First-principles data

| Formula | Symmetry | System | Theory | Remark | Result |
|---|---|---|---|---|---|
| ScInGa2O6 | No. 146 | (0001) biaxial strain, ε = +2% | mBJ | - | theoretical band gap 4.18 eV |
| S | No. 55 | +1% uniaxial strain parallel to [001] | PBE+D3(BJ) | - | density of states within about 0.2 eV of the Fermi level 0.502 states/eV per atom; mean Fermi velocity 7.207 10⁵ m/s; uniaxial stress, positive in tension 2.375 GPa |
| Al3Ga3N4As2 | P3m1 | - | PET-MAD-S 1.6 (machine-learned potential) | without LO-TO splitting | highest zone-center phonon frequency 768 cm-1 |
| Ge2COS | Cc | -0.75% biaxial strain in the (001) plane | PBE | - | mean electron effective mass 0.37 m_e |